DFT results

* WNiB (Cmcm): r2SCAN λ_ep 0.360, 300 K electron mean free path 7.103 nm